Computed values

| Crystal | Space group | System | Method | Result |
|---|---|---|---|---|
| Cu2InAlSe4 | I-42m | Cu vacancy | r²SCAN with HSE06 band edges | acceptor ionization energy (0/−1) 0.08 eV; (0/−1) charge transition level below the CBM 1.10 eV |
| Zn5TeSe4 | I-4m2 | Te vacancy | DD-RSH-CAM | (+2/0) charge transition level above the VBM 1.32 eV; (+2/0) charge transition level below the CBM 1.29 eV |